Simulation summary

When a (1 1 0) slab of VW2Cr3 in #123 (4.2 Å thick film) is calculated with DFT (PBEsol), the average DOS within approximately ±0.2 eV of the Fermi level is 1.493 states/eV per atom.

We ran vdW-DF on a (10-10) slab of ScCuGe in #189 (11.1 Å thick film) and found that its average DOS within approximately ±0.2 eV of the Fermi level is 0.296 states/eV per atom.

When a (1 0 0) slab of HfIrGe in #62 (12.9 Å thick film) is calculated with HSEsol, the average DOS within approximately ±0.2 eV of the Fermi level is 0.242 states/eV per atom.

When a (0001) slab of Co3PtNi3 in #176 (10.2 Å thick film) is calculated with DFT (PBEsol), the average DOS within approximately ±0.2 eV of the Fermi level is 1.189 states/eV per atom, the spin polarisation near the Fermi level is -76.95 % and the max. atomic spin moment ms is 1.872 Bohr magnetons.

We ran DFT (PBEsol) on the (100) surface of β-MoGe2 in I4/mmm (4.9 Å film) and found that its average DOS within approximately ±0.2 eV of the Fermi level is 0.579 states/eV per atom.

When BaMg2AgZn in #107 is calculated with DFT (r2SCAN), the average DOS within approximately ±0.2 eV of the Fermi level is 0.671 states/eV per atom.

We ran hybrid DFT (HSE06) on a (0 1 0) slab of FePt3Ga in #15 (14.5 Å thick film) and found that its average DOS within approximately ±0.2 eV of the Fermi level is 0.340 states/eV per atom, its spin polarisation near the Fermi level is -22.96 % and its max. atomic spin moment ms is 3.687 Bohr magnetons.

We ran DFT (LDA) on the (110) surface of Zr2Ag3 in I4/mmm (9.5 Å film) and found that its average DOS within approximately ±0.2 eV of the Fermi level is 0.798 states/eV per atom.